[B3LYP-D4/C-PCM] the first transition state in the aqueous cleavage of the Si-Si bond of SiF-Si across the dimer of a nine-atom cage cut from Si(100) and capped with H (a cluster model of silicon) by HF, 3 further explicit waters, etchant at 1 mol/L, associative path; at this point: Si-F forms and H transfer: length of the Si–Si bond to the leaving group = 2.368 Å, unsigned wavenumber of the imaginary mode = 134 cm⁻¹, silicon–fluorine separation along the forming bond = 2.138 Å, angle θ between the incipient bond and the bond to the leaving group (LG) = 82 deg
[B3LYP-D4/C-PCM] second transition state in the aqueous cleavage of the Si-Si bond of SiH(OSiH3)2-SiH3 (a cluster model of silicon's native oxide) by OH⁻, 3 further explicit waters, etchant at 1 mol/L, associative path; at this point: Si-Si breaks: length of the Si–Si bond to the leaving group = 2.947 Å, unsigned wavenumber of the imaginary mode = 106 cm⁻¹
[B3LYP-D4/C-PCM] first transition state in the aqueous cleavage of the Si-Si bond of SiF-Si across the dimer of a nine-atom cage cut from Si(100) and capped with H (a cluster model of silicon) by F⁻, 3 further explicit waters, etchant at 1 mol/L, associative path; at this point: Si-F forms: length of the Si–Si bond to the leaving group = 2.370 Å, unsigned wavenumber of the imaginary mode = 88 cm⁻¹, silicon–fluorine separation along the forming bond = 2.136 Å, angle θ between the incipient bond and the bond to the leaving group (LG) = 82 deg
[B3LYP-D4/C-PCM] the first transition state in the aqueous cleavage of the Si-Si bond of Si(OSiH3)2(SiH3)-SiH3 (a cluster model of silicon under its native oxide) by OH⁻, 3 further explicit waters, etchant at 1 mol/L, associative path; at this point: Si-O forms and H transfer: length of the Si–Si bond to the leaving group = 2.344 Å, unsigned wavenumber of the imaginary mode = 717 cm⁻¹, silicon–oxygen separation along the forming bond = 2.741 Å, angle θ between the incipient bond and the bond to the leaving group (LG) = 73 deg
[B3LYP-D4/C-PCM] third transition state in the aqueous cleavage of the Si-Si bond of Si(OH)3-SiH2OH (a cluster model of silicon) by F⁻, 3 further explicit waters, etchant at 1 mol/L, associative path; at this point: H transfer: length of the Si–Si bond to the leaving group = 3.906 Å, unsigned wavenumber of the imaginary mode = 984 cm⁻¹
[B3LYP-D4/C-PCM] the first intermediate in the aqueous cleavage of the Si-Si bond of SiH3-SiH3 (a cluster model of silicon) by OH⁻ with N(CH3)4⁺, 3 further explicit waters, etchant at 1 mol/L, its parts already together, associative path; at this point: adduct: length of the Si–Si bond to the leaving group = 2.354 Å, internuclear separation R(Si–O) of the new bond = 1.908 Å, new bond–leaving group bond angle = 95 deg
[B3LYP-D4/C-PCM] third intermediate in the aqueous oxidation of the Si-Si bond of Si(SiH3)2F-SiH3 (a cluster model of silicon) by HO2⁻, 3 further explicit waters, etchant at 1 mol/L, multistep oxidation; at this point: adduct: length of the Si–Si bond to the leaving group = 2.360 Å, internuclear separation R(Si–O) of the new bond = 1.879 Å, new bond–leaving group bond angle = 88 deg
[B3LYP-D4/C-PCM] second transition state in the aqueous cleavage of the Si-Si bond of Si(SiH3)2(OH)-SiH3 (a cluster model of silicon) by F⁻, 1 further explicit water, etchant at 1 mol/L, associative path; at this point: Si-Si breaks: length of the Si–Si bond to the leaving group = 3.253 Å, unsigned wavenumber of the imaginary mode = 115 cm⁻¹
[B3LYP-D4/C-PCM] second transition state in the aqueous oxidation of the Si-Si bond of SiH2(OH)-SiH2OH (a cluster model of silicon) by HO2⁻, 3 further explicit waters, etchant at 1 mol/L, multistep oxidation; at this point: Si-O forms, Si-Si breaks, O-O breaks and H transfer: length of the Si–Si bond to the leaving group = 2.406 Å, unsigned wavenumber of the imaginary mode = 447 cm⁻¹
[B3LYP-D4/C-PCM] first intermediate in the aqueous cleavage of the Si-Si bond of Si(OH)-Si across the dimer of a nine-atom cage cut from Si(100) and capped with H (a cluster model of silicon) by HF2⁻, 3 further explicit waters, etchant at 1 mol/L, associative path; at this point: adduct: length of the Si–Si bond to the leaving group = 2.385 Å, internuclear separation R(Si–F) of the new bond = 1.877 Å, new bond–leaving group bond angle = 86 deg
[ωB97X-D3(BJ)] reactant complex of the gas-phase oxidative addition CuCp + Si2H6 → Cu(SiH3)2Cp, 2S+1 = 1: breaking Si–Si bond length = 2.33 Å, Mayer bond index of the scissile Si–Si bond = 0.91, Cu–Si bond length (shorter bond formed by the reaction) = 2.35 Å, copper–silicon Mayer bond order for the shorter bond formed during the reaction = 0.55, internuclear distance R(Cu–Si) for the longer bond formed on going from reactants to products = 3.18 Å, Cu-Si Mayer index, longer of the reaction's new bonds = 0.06
[B3LYP-D4/C-PCM] first intermediate in the aqueous cleavage of the Si-Si bond of SiF-Si under the dimer of a nine-atom cage cut from Si(100) and capped with H (a cluster model of silicon) by OH⁻, 3 further explicit waters, etchant at 1 mol/L, associative path; at this point: adduct: length of the Si–Si bond to the leaving group = 2.471 Å, internuclear separation R(Si–O) of the new bond = 1.716 Å, new bond–leaving group bond angle = 89 deg